DFT results

## MoS2 monolayer after addition of F at an areal density of 2.9 per square nanometre, recoil ejection of MoF3S from the surface, kick along the outward normal to the group MoF3S as a whole, which has 1 Mo-S bond to the surface and whose Mo lies 1.57 Å below the highest atom, 1.40 nm² cell at 0 K, one trajectory after a recoil of 2.295 eV
r²SCAN molecular dynamics results
kinetic energy of the MoF3S along the normal (at 37.46 fs): 1.57 eV
kinetic energy of the MoF3S along the normal (at 83.23 fs): 0.73 eV
kinetic energy of the MoF3S along the normal (at 158.42 fs): 0.24 eV